Crystal & Symmetry & System & Theory & Remark & Substitution energy [eV] \\
\hline
SnSb2Te4 & R-3m & phosphorus atom occupying an antimony lattice site, 1 out of 8 & MACE-MPA-0 (machine-learned potential) & doubtful: it includes the strain energy of another functional's geometry & 1.01 \\
stannite CdAg2GeSe4 & - & magnesium atom occupying a silver lattice site, 1 out of 8 & HSE06 & doubtful: it includes the strain energy of another functional's geometry & -1.18 \\
open-framework Si (Si24) & - & niobium on a lattice site (site 2 of 3), 1 out of 36 & PBEsol & - & 3.11 \\
SnGe5SeTe5 & Pm & copper atom occupying a tin lattice site, 1 out of 4 & r2SCAN & - & 0.45 \\
Al2Ag3Au8 & Cmmm & tin atom occupying an aluminum lattice site, 1 out of 4 & N12 & doubtful: it includes the strain energy of another functional's geometry & 1.05 \\
sinoite (Si2N2O) & - & palladium atom occupying a silicon lattice site, 1 out of 24 & LDA & doubtful: it includes the strain energy of another functional's geometry & 9.23 \\
InSbSe2 & R-3m & P substituting for Se, 1 in 14 & PET-OMAD-S (machine-learned potential) & - & 0.51 \\
Ni2AuSn4 & R-3m & Zn substituting for Au, 1 in 4 & PET-OMat-S (machine-learned potential) & - & 0.37 \\
ordered Cd0.5Zn0.5O & P2 & aluminum atom occupying a zinc lattice site (site 2 of 2), 1 out of 6 & HSE06 & doubtful: it includes the strain energy of another functional's geometry & -3.55 \\
Be3Sr3LiB3O9F4 & R3m & chlorine atom occupying a fluorine lattice site (3-fold site), 1 out of 8 & PBEsol & - & 4.17 \\
Ti5Se4 & I4/m & chromium atom occupying a titanium lattice site (7-fold site), 1 out of 15 & PBEsol & - & 1.59 \\
GaAgPdPt & P4mm & tin atom occupying a gallium lattice site, 1 out of 8 & r2SCAN+SOC & doubtful: it includes the strain energy of another functional's geometry & 1.09 \\
Au5Sn & R32 & Mn substituting for Au (next to 9 Au and 3 Sn), 1 in 20 & PBEsol & - & 0.29 \\
MgSc4In3 & Pmma & Zr substituting for Sc (site 2 of 2), 1 in 16 & HSE06 & - & 0.40 \\
PdTi2Si2 & C2/m & tin atom occupying a silicon lattice site (next to 3 Pd, 1 Si and 5 Ti), 1 out of 12 & LDA & doubtful: it includes the strain energy of another functional's geometry & 2.05 \\
MoNbS3Se & P1 & chlorine atom occupying a selenium lattice site, 1 out of 6 & HSE06+D3(BJ) & - & -1.13 \\